Calculated properties

cubic Ga4PN3 [P-43m, #215] by optB88-vdW → enthalpy of mixing ΔH_mix from the F-43m end members GaN and GaP 193.8 meV per atom